We ran r²SCAN on Sn diffusion along the coincidence interface of Cu(111) with C-terminated 3C-SiC(-1-1-1) (surface cell ratio 13:9, misorientation 13.9°, ε1 = -1.4% and ε2 = -1.4% in SiC) (remark: this method missed its lab check; an idealized interface) and found that its E(substitutional Sn) − E(most stable Sn state there) is 0.00 eV and its energy of the Sn–vacancy pair on the Cu lattice sites above the Sn ground-state configuration there is 0.32 eV. We ran GGA-PBEsol on Sn diffusion along the Σ11 [1-10] symmetric tilt boundary with a (113) boundary plane in fcc Rh (remark: the same calculation in r2SCAN missed its lab check) and found that its E(substitutional Sn) − E(most stable Sn state there) is 0.00 eV and its energy of the Sn–vacancy pair on the Rh lattice sites above the Sn ground-state configuration there is 1.13 eV.